Simulation summary

## monoclinic HgSSe₃Zn₃ in Cm, No. 8, (0 0 1) surface plane
r2SCAN+rVV10 results
specific surface energy: 0.69 J/m^2

## orthorhombic BeSiN2 in Pna21, (100) surface
DFT (r2SCAN) results
specific surface energy: 2.62 J/m^2

## trigonal lithia in P-3, No. 147, (10-10) surface plane
DFT (r2SCAN) results
specific surface energy: 0.55 J/m^2

## Cu4SiTe4 in P2221, (010) surface
DFT (r2SCAN) results
remark: perhaps lowered by a distortion
specific surface energy: 0.16 J/m^2

## rhombohedral LaMoN₃ (lanthanum molybdenum nitride) in R-3, No. 148, (20-25) surface plane
DFT (r2SCAN) results
specific surface energy: 0.71 J/m^2

## monoclinic B₆Mg₃O₁₄Zr in Cm, No. 8, (2 2 1) surface plane
DFT (r2SCAN) results
specific surface energy: 1.18 J/m^2

## orthorhombic Co₂Pd₁₄S₇ (cobalt palladium sulfide) in Fmm2, No. 42, (1 3 1) surface plane
DFT (PBEsol) results
specific surface energy: 1.23 J/m^2

## tetragonal Mn-Ga compound Mn₃Ga₂ in I4/mmm, No. 139, (0 0 1) surface plane
DFT (r2SCAN) results
specific surface energy: 1.69 J/m^2

## monoclinic Tl₂In₂Se₃ (thallium indium selenide) in P2₁/c, No. 14, (1 1 -1) surface plane
r2SCAN+rVV10 results
remark: perhaps lowered by a distortion
specific surface energy: 0.50 J/m^2

## tetragonal Fe₂Pd₄Sn₅Ti₂Zr₃ in P4₂/nmc, No. 137, (1 0 2) surface plane
DFT (r2SCAN) results
specific surface energy: 1.73 J/m^2

## orthorhombic calcium scandium oxide in Pnma, No. 62, (0 0 1) surface plane
DFT (r2SCAN) results
specific surface energy: 1.20 J/m^2

## orthorhombic cesium dibromoiodate(I) in Pnma, No. 62, (0 1 0) surface plane
r2SCAN+rVV10 results
specific surface energy: 0.15 J/m^2